{"compound": "orthorhombic NiTe₂", "space_group": "Pnnm", "method": "OFR2", "ΔE_f [eV per atom]": -0.20, "measured": "NiTe2 (P-3m1): formation enthalpy = -21 kcal/mol (298 K)"}
{"compound": "trigonal Zr₂HfS₂Se₄", "space_group": "P3m1", "system": "+1.5% equibiaxial strain in (0001)", "method": "rev-vdW-DF2", "volume per atom [Å³/atom]": 24.7}
{"compound": "NaCl-type SnAs", "method": "r2SCAN", "volume per atom [Å³/atom]": 23.8}
{"compound": "orthorhombic BiCaO₂I", "space_group": "Cmcm", "method": "MS1", "remark": "doubtful: it includes the strain energy of another functional's geometry", "ΔE_f [eV per atom]": -1.87}